{"compound": "ligand-exchange reaction ZrF₄ + Al(N(CH₃)₂)3 → Zr(N(CH₃)₂)F₃ + Al(N(CH₃)₂)2F in the gas phase", "method": "ωB97X-D3(BJ)", "entropy change of the reaction at 298 K and 1 bar [J/(mol K)]": 42.1, "reaction zero-point energy change ΔE_ZPE [kJ/mol]": -0.6}
{"compound": "In-Ga-Zn oxide (amorphous, 1:2:1 metal atomic ratio)", "system": "Ga atom (neighbours O at 1.95, 1.95, 1.97 and 2.11 Å; H at 1.58 Å; nearest metal Zn at 2.87 Å; 1.58 Å from the defect) at an O vacancy holding two H (charge 0; as two H on metals; the missing O was bonded to 1 In, 1 Ga and 1 Zn; nearest metals Zn at 1.8 Å, Ga at 2.1 Å, In at 2.6 Å, Ga at 3.1 Å and Ga at 3.2 Å)", "method": "r²SCAN", "remark": "not checked against measurements; a learned potential made the glass; with the core hole its sign may differ", "Ga 1s binding energy shift without final-state effects, relative to the Ga average in the defect-free film [eV]": 0.37, "initial-state gallium 1s core-electron binding energy minus that of the same atom without the defect [eV]": 0.10}
{"compound": "gas-phase reaction Mo(N(CH3)2)4 + cyclo[NHSiH2NHSiH2] → Mo(NHSiH2NHSiH2N(CH3)2)(N(CH3)2)3", "system": "second reactant: a molecular model of a silazane ring of two Si; surface modeled: silicon nitride", "method": "PBE0-D3(BJ)//ωB97X-D3(BJ)", "remark": "not checked against measurements; a structure keeps a stray imaginary mode", "reaction enthalpy ΔH_r (298 K) [kJ/mol]": -100.0}
{"compound": "α-quartz germania", "space_group": "P3₁21", "system": "Al-Si pair (Al_Ge–Si_Ge), charge -1, C1 symmetry, local vibrational mode: the 10th highest of 11, in a phonon gap", "method": "r²SCAN", "fraction of the mode's kinetic energy on one O atom 1.75 Å from the defect Al atom": 0.03, "kinetic energy distribution (KED) fraction for the Al atom in the defect": 0.03, "fraction of the mode's kinetic energy on a nearby Ge atom (smaller contribution of 2 such atoms)": 0.02}